First-principles data

## Au1 Nb6 Ni1 (Pm-3), platinum incorporated on the nickel sublattice, 1 out of 4
AM05 results
remark: doubtful: it includes the strain energy of another functional's geometry
substitution energy E<sub>sub</sub>: -1.56 eV

## Ba4GeP (P4/mmm), As substituting for P, 1 in 4
PET-MAD-S 1.6 (machine-learned potential) results
substitution energy E<sub>sub</sub>: -0.22 eV

## As1 In3 Te4 Zn1 (P1), aluminum incorporated on the zinc sublattice, 1 out of 4
SG4 results
remark: doubtful: it includes the strain energy of another functional's geometry
substitution energy E<sub>sub</sub>: 0.54 eV

## Ti<sub>2</sub>InN MAX phase, selenium incorporated on the nitrogen sublattice, 1 out of 8
DFT-r2SCAN results
substitution energy E<sub>sub</sub>: 3.94 eV

## La2CuZn4Ga3 (C222), Ag substituting for Zn (site 3 of 3), 1 in 12
DFT-HSE06 results
substitution energy E<sub>sub</sub>: 0.32 eV

## C1 Ge3 Si3 Sn1 (Pmm2), boron incorporated on the carbon sublattice, 1 out of 4
DFT-HSE06 results
remark: doubtful: it includes the strain energy of another functional's geometry
substitution energy E<sub>sub</sub>: -1.20 eV

## Au4 Sn1 Sr1 (F-43m), lanthanum incorporated on the strontium sublattice, 1 out of 4
MACE-MPA-0 (machine-learned potential) results
substitution energy E<sub>sub</sub>: -0.24 eV

## Ba2 O3 Sr1 (Fddd), nitrogen incorporated on the oxygen sublattice (site 1 of 2), 1 out of 12
DFT-r2SCAN results
substitution energy E<sub>sub</sub>: 5.24 eV

## C5 N3 Zr8 (R-3m), boron incorporated on the nitrogen sublattice, 1 out of 6
DFT-PBEsol results
substitution energy E<sub>sub</sub>: 3.00 eV

## Pd2 Sb1 Zr1 (P6<sub>3</sub>/mmc), arsenic incorporated on the antimony sublattice, 1 out of 8
DFT (LDA) results
remark: doubtful: it includes the strain energy of another functional's geometry
substitution energy E<sub>sub</sub>: 0.22 eV

## Hg1 Se1 Te7 Zn7 (Pm), iodine incorporated on the tellurium sublattice (site 3 of 7), 1 out of 14
DFT-HSE06 results
remark: doubtful: it includes the strain energy of another functional's geometry
substitution energy E<sub>sub</sub>: 1.42 eV

## Mg15Sc (P-6m2), Zn substituting for Mg (site 3 of 5), 1 in 45
DFT (LDA) results
remark: doubtful: it includes the strain energy of another functional's geometry
substitution energy E<sub>sub</sub>: -0.06 eV

## Bi2 Ge2 Te5 (R3m), zinc incorporated on the bismuth sublattice (site 2 of 2), 1 out of 8
DFT-HSE06 results
remark: doubtful: it includes the strain energy of another functional's geometry
substitution energy E<sub>sub</sub>: -0.35 eV

## Al2 Ir1 O6 (P4<sub>2</sub>/mnm), zinc incorporated on the aluminum sublattice, 1 out of 8
DFT-HSE06 results
substitution energy E<sub>sub</sub>: 6.03 eV

## In (I4/mmm), Bi substituting for In, 1 in 32
DFT-r2SCAN results
substitution energy E<sub>sub</sub>: 0.23 eV

## Ga5 In1 P6 (Pmm2), zinc incorporated on the gallium sublattice (site 3 of 3), 1 out of 10
DFT (LDA) results
remark: doubtful: it includes the strain energy of another functional's geometry
substitution energy E<sub>sub</sub>: 0.86 eV

## Ag7 Al1 (Fm-3m), tin incorporated on the aluminum sublattice, 1 out of 4
DFT (LDA) results
remark: doubtful: it includes the strain energy of another functional's geometry
substitution energy E<sub>sub</sub>: 0.29 eV

## Al3 Hf1 Ni4 (R-3m), zinc incorporated on the aluminum sublattice (8-fold site), 1 out of 12
SOGGA results
remark: doubtful: it includes the strain energy of another functional's geometry
substitution energy E<sub>sub</sub>: 0.80 eV

## C1 Hf2 Mg1 (R3m), silicon incorporated on the carbon sublattice, 1 out of 7
PET-OMAD-S (machine-learned potential) results
substitution energy E<sub>sub</sub>: 2.51 eV

## α-cristobalite GeO<sub>2</sub> (P4<sub>1</sub>2<sub>1</sub>2), cobalt incorporated on the germanium sublattice, 1 out of 8
DFT-PBEsol results
substitution energy E<sub>sub</sub>: 3.96 eV

## Se4 V5 (I4/m), lutetium incorporated on the vanadium sublattice (12-fold site), 1 out of 15
PET-MAD-S 1.6 (machine-learned potential) results
substitution energy E<sub>sub</sub>: 0.94 eV

## Ni12 Ti1 (I4/mmm), aluminum incorporated on the nickel sublattice (12-fold site), 1 out of 24
SevenNet-0 (machine-learned potential) results
substitution energy E<sub>sub</sub>: -1.84 eV

## Ag3 As2 Fr1 Rb2 (R-3m), silicon incorporated on the arsenic sublattice, 1 out of 8
DFT-HSE06 results
remark: doubtful: it includes the strain energy of another functional's geometry
substitution energy E<sub>sub</sub>: 2.51 eV

## Zr2Ta2WC5 (C2/m), Si substituting for C (next to 3 Ta and 3 Zr), 1 in 15
DFT-r2SCAN results
substitution energy E<sub>sub</sub>: 3.49 eV